clean Ir(111), band of the rock of CH3 bonded to N (the 2nd highest in wavenumber of 4 such; one mode per cell) at the reacting site after the step Hf(NMe2)4 → Hf(NMe2)3* + NMe2*, slab model with a cell area of 1.0 nm²; rev-vdW-DF2 (remark: not checked against measurements; the product may have lower forms); infrared intensity (per cell, field normal to the surface) 0.4 km/mol
hydroxylated (-111) surface of monoclinic HfO2 with 2.3 terminal OH/nm² and 2.3 bridging OH/nm², band of the bend of OH bonded to two Hf (the 4th highest in wavenumber of 6 such; one mode per cell) at the reacting site after the step O-H* + TaCl5 → O-TaCl4* + HCl, slab model with a cell area of 1.3 nm²; GGA-PBEsol (remark: not checked against measurements; the product may have lower forms); infrared intensity (per cell, field normal to the surface) 0.8 km/mol
bare (100) facet of MgO, band of the rock of CH3 bonded to Si (mixed with the antisymmetric Si-C stretch of CH3 bonded to Si; the 2nd highest in wavenumber of 3 such; one mode per cell) at the reacting site after the step SiMe3(NMe2) → SiMe3* + NMe2*, slab model with a cell area of 1.4 nm²; HSE06-D3(BJ) (remark: not checked against measurements; the product may have lower forms); infrared intensity (per cell, field normal to the surface) 0.0 km/mol
Q³ α-cristobalite SiO2(101) surface (4.9 SiOH nm⁻²), band of the antisymmetric deformation of CH3 bonded to Hf (mixed with the bend of CH bonded to two C and Hf; 2 modes per cell) at the reacting site after the step O-H* + Hf(MeCp)2Me(OMe) → O-Hf(MeCp)Me(OMe)* + MeCpH, slab model with a cell area of 1.6 nm²; r²SCAN+rVV10 (remark: not checked against measurements; the product may have lower forms); infrared intensity (per cell, field normal to the surface) 1.6 km/mol
amorphous InGaZnO4 surface carrying 6.9 × 10¹⁴ OH/cm², band of the rock of CH3 bonded to Si (the lower in wavenumber of 2 such; one mode per cell) at the reacting site after the step O-H* + O-SiMe2(NMe2)* → (O)2SiMe2* + HNMe2 (earlier: SiMe2(NMe2)2 binds at O-H and loses NMe2 as HNMe2), slab model with a cell area of 1.2 nm²; rev-vdW-DF2 (remark: not checked against measurements; one small patch, and a learned potential made the glass; the product may have lower forms); infrared intensity (per cell, field normal to the surface) 1.6 km/mol
unpassivated Si(100) reconstructed into asymmetric dimers with p(2×2) periodicity, band of the antisymmetric C-H stretch of CH3 bonded to N (mixed with the C-H stretch of CH3 bonded to N; the lower in wavenumber of 2 such; 2 modes per cell) at the reacting site after the step HfCp(NMe2)3 → Hf(C5H5)(NMe2)2* + NMe2*, slab model with a cell area of 1.2 nm²; rev-vdW-DF2 (remark: not checked against measurements; the product may have lower forms); infrared intensity (per cell, field normal to the surface) 1.1 km/mol
hydroxyl-covered (0001) face of alpha-Al2O3 with 15.3 bridged OH groups/nm², band of the O-H stretch of hydrogen-bonded OH bonded to two Al (the higher in wavenumber of 2 such; one mode per cell) at the reacting site before the step O-SiMe3* + Al2Me6 → O-Al2Me5* + SiMe4 (earlier: SiMe3(NMe2) binds at O-H and loses NMe2 as HNMe2), slab model with a cell area of 1.4 nm²; r²SCAN+rVV10 (remark: not checked against measurements); infrared intensity (per cell, field normal to the surface) 140 km/mol
clean Ge(001)-2×1, band of the rock of SiH2 bonded to C and Ge (mixed with the rock of CH3 bonded to Si; one mode per cell) at the reacting site after the step SiH3CH3(g) → SiH2CH3* + H* (at the two atoms of one dimer (bare Ge and bare Ge)), 2.6 nm² cell; rev-vdW-DF2 (remark: not checked against measurements; the product may have lower forms); infrared intensity (per cell, field normal to the surface) 1.0 km/mol
β-Si3N4(0001) (NH2: 6.0 nm⁻², NH: 6.0 nm⁻²), band of the wag of NH2 bonded to Hf and Si (one mode per cell) at the reacting site before the step N-Hf(NH2)(NEtMe)2* + NH3 → N-Hf(NH2)2(NEtMe)* + HNEtMe (earlier: Hf(NEtMe)4 binds at N-H and loses NEtMe as HNEtMe, then NH3 replaces the grafted group's NEtMe with NH2, releasing HNEtMe), slab model with a cell area of 1.5 nm²; GGA-PBEsol (remark: not checked against measurements; rough, from few k-points); infrared intensity (per cell, summed over both in-plane directions) 260 km/mol
bare monoclinic ZrO2 (-111) slab, band of the Hf-O stretch of O bonded to Hf and two Zr (mixed with the skeletal bend at Zr bonded to seven O; one mode per cell) at the reacting site before the step HfCl3* → HfCl2* + Cl* (earlier: HfCl4 dissociates at its bond to Cl), slab model with a cell area of 1.3 nm²; GGA-PBEsol (remark: not checked against measurements; rough, from few k-points); infrared intensity (per cell, summed over both in-plane directions) 370 km/mol
OH/H-terminated GaAs(110) (one OH on each surface Ga, one H on each surface As), band of the torsion of OH bonded to Ga (mixed with the skeletal bend at Mo bonded to Cl and three O; the 3rd highest in wavenumber of 3 such; one mode per cell) at the reacting site after the step O-H* + MoO2Cl2 → O-MoO2Cl* + HCl, slab model with a cell area of 1.4 nm²; rev-vdW-DF2 (remark: not checked against measurements; the product may have lower forms; less sure, as it couples to atoms that were held); infrared intensity (per cell, field normal to the surface) 0.2 km/mol
bare Mo(110), band of the antisymmetric stretch of H bonded to B and Mo (mixed with the symmetric stretch of H bonded to B and Mo; one mode per cell) at the reacting site after the step BH3 → BH2* + H*, 1.1 nm² cell; GGA-PBEsol (remark: not checked against measurements; the product may have lower forms); infrared intensity (per cell, field normal to the surface) 2.3 km/mol
clean Rh(111), band of the antisymmetric C-H stretch of CH3 bonded to O (2 modes per cell) at the reacting site before the step OMe* + H* → MeOH (earlier: MeOH dissociates at a bond to H), slab model with a cell area of 1.0 nm²; rev-vdW-DF2 (remark: not checked against measurements); infrared intensity (per cell, field normal to the surface) 0.0 km/mol
bare (110) facet of InAs, band of the rock of CH3 bonded to Si (the highest in wavenumber of 3 such; 3 modes per cell) at the reacting site after the step SiMe3(NMe2) → SiMe3* + NMe2*, slab model with a cell area of 1.6 nm²; GGA-PBEsol (remark: not checked against measurements; the product may have lower forms; rough, from few k-points); infrared intensity (per cell, summed over both in-plane directions) 390 km/mol
4H-SiC(0001) passivated with one OH group per surface silicon, band of the bend of OH bonded to Hf and Si (2 modes per cell) at the reacting site after the step O-H* + HfCl4 → O-HfCl3* + HCl, slab model with a cell area of 1.0 nm²; r²SCAN+rVV10 (remark: not checked against measurements; an idealized termination; the product may have lower forms); infrared intensity (per cell, field normal to the surface) 170 km/mol
clean Ru(0001), band of the O-C stretch of CH3 bonded to O (one mode per cell) at the reacting site before the step OMe* + H* → MeOH (earlier: MeOH dissociates at a bond to H), slab model with a cell area of 1.0 nm²; GGA-PBEsol (remark: not checked against measurements); infrared intensity (per cell, field normal to the surface) 46 km/mol
Si0.5Ge0.5(100) with OH bonded to each dimer's Si and H bonded to its Ge, alternating from side to side along the dimer row, band of the O-H stretch of hydrogen-bonded OH bonded to Si (2 modes per cell) at the reacting site after the step O-H* + MoO2Cl2 → O-MoO2Cl* + HCl, slab model with a cell area of 1.2 nm²; GGA-PBEsol (remark: not checked against measurements; one random arrangement of the alloy; the product may have lower forms; rough, from few k-points); infrared intensity (per cell, summed over both in-plane directions) 2500 km/mol
OH/H-terminated AlN(10-10) (one OH on each surface Al, one H on each surface N), band of the umbrella of CH3 bonded to N (6 modes per cell) at the reacting site after the step O-H* + Hf(NMe2)4 → O-Hf(NMe2)3* + HNMe2, slab model with a cell area of 0.9 nm²; GGA-PBEsol (remark: not checked against measurements; the product may have lower forms; rough, from few k-points); infrared intensity (per cell, summed over both in-plane directions) 21 km/mol
bare (010) surface of β-Ga2O3, band of the rock of CH3 bonded to Si (mixed with the antisymmetric Si-C stretch of CH3 bonded to Si; the 2nd highest in wavenumber of 3 such; 2 modes per cell) at the reacting site after the step SiMe3(NMe2) → SiMe3* + NMe2*, slab model with a cell area of 1.4 nm²; rev-vdW-DF2 (remark: not checked against measurements; the product may have lower forms); infrared intensity (per cell, field normal to the surface) 10 km/mol